Simulation summary

## gas-phase oxidative addition NbCp(CO)3 + Si2H6 → Nb(SiH3)2Cp(CO)3
PW6B95-D3(BJ)//ωB97X-D3(BJ) results
remark: the same calculation in ωB97M-V missed its lab check on transition metals' reaction enthalpies
H(products) − H(reactants) at 298 K: -136.6 kJ/mol

## the gas-phase protolysis Ti(N(CH3)2)2Cl2 + CH3OH → Ti(N(CH3)2)2(CH3O)Cl + HCl
ωB97M-V//ωB97X-D3(BJ) results
remark: this method missed its lab check on transition metals' reaction enthalpies
H(products) − H(reactants) at 298 K: 16.0 kJ/mol
reaction free energy ΔG at 100 °C and 1 bar: 23.0 kJ/mol
reaction free energy ΔG at 200 °C and 1 bar: 25.4 kJ/mol
reaction free energy ΔG at 300 °C and 1 bar: 27.8 kJ/mol
reaction free energy ΔG at 400 °C and 1 bar: 30.2 kJ/mol

## gas-phase oxidative addition NbHCp2 + SiH4 → NbH2(SiH3)Cp2
r2SCAN-D4//ωB97X-D3(BJ) results
remark: the same calculation in ωB97M-V missed its lab check on transition metals' reaction enthalpies
H(products) − H(reactants) at 298 K: -121.8 kJ/mol

## gas-phase reaction AlH(CH3O)(CH3) + CH3OH → AlH(CH3O)2 + CH4
PBE0-D3(BJ)//ωB97X-D3(BJ) results
H(products) − H(reactants) at 298 K: -129.9 kJ/mol

## protonolysis reaction SnCl4 + CH3CH(CH3)OH → Sn(CH3CH(CH3)O)Cl3 + HCl in the gas phase
PBE0-D3(BJ)//ωB97X-D3(BJ) results
H(products) − H(reactants) at 298 K: 49.2 kJ/mol

## gas-phase H2O activation by Ir(CH2CHCH2)(CO)3 through oxidative addition to yield IrH(CH2CHCH2)(OH)(CO)3
PW6B95-D3(BJ)//ωB97X-D3(BJ) results
remark: the same calculation in ωB97M-V missed its lab check on transition metals' reaction enthalpies
H(products) − H(reactants) at 298 K: 76.8 kJ/mol

## Mo(CH2CHCH2)4 + Al(CH3)3 → Mo(CH2CHCH2)3(CH3) + Al(CH2CHCH2)(CH3)2 (gas-phase ligand exchange)
r2SCAN-D4//ωB97X-D3(BJ) results
remark: not checked against measurements
H(products) − H(reactants) at 298 K: 61.6 kJ/mol

## addition channel of the gas-phase MoOCl4 + HBr reaction leading to Mo(OH)BrCl4
r2SCAN-D4//ωB97X-D3(BJ) results
remark: not checked against measurements
H(products) − H(reactants) at 298 K: 53.1 kJ/mol

## the gas-phase protolysis RhCl2I + HI → RhClI2 + HCl
PBE0-D3(BJ)//ωB97X-D3(BJ) results
remark: the same calculation in ωB97M-V missed its lab check on transition metals' reaction enthalpies; a ground state's spin is unsure
H(products) − H(reactants) at 298 K: -35.4 kJ/mol

## homogeneous gas reaction Zn(CH3)2 + O → Zn(CH2)(CH3) + OH (abstraction by O)
PW6B95-D3(BJ)//ωB97X-D3(BJ) results
H(products) − H(reactants) at 298 K: -7.3 kJ/mol